Simulation summary

Ca2BiSbO6 (space group R3), Hf substituting for Bi, 1 in 4; PET-OMat-S (machine-learned potential); energy of substitution -5.76 eV
Ba$_2$PtPd$_3$Ga$_4$ (space group C222), $\mathrm{Ag_{Pd}}$ center (5-fold site), 1/9 substitution; HSE06 hybrid DFT; energy of substitution 1.24 eV
CoNi$_3$CuAl$_5$ (space group P4mm), $\mathrm{Zn_{Ni}}$ center (site 1 of 3), 1/12 substitution; r2SCAN meta-GGA (remark: doubtful: it includes the strain energy of another functional's geometry); energy of substitution 1.41 eV
β-MoGe2 (space group I4/mmm), Re substituting for Ge, 1 in 18; OFR2 (remark: doubtful: it includes the strain energy of another functional's geometry); energy of substitution 2.76 eV
CaMoSiO$_5$ (space group C2/c), $\mathrm{Bi_{Si}}$ center, 1/4 substitution; r2SCAN+D3(BJ)-ATM (remark: doubtful: it includes the strain energy of another functional's geometry); energy of substitution 7.06 eV
HfPdSb (space group Pnma), $\mathrm{Cd_{Sb}}$ center, 1/8 substitution; r2SCAN meta-GGA; energy of substitution 0.80 eV
MoP (molybdenum monophosphide) (space group P3m1), $\mathrm{W_{Mo}}$ center, 1/18 substitution; r2SCAN+SOC (remark: doubtful: it includes the strain energy of another functional's geometry); energy of substitution 0.60 eV
RuRh$_4$Al$_5$ (space group P4/mmm), $\mathrm{Pd_{Ru}}$ center, 1/4 substitution; r2SCAN meta-GGA; energy of substitution -0.39 eV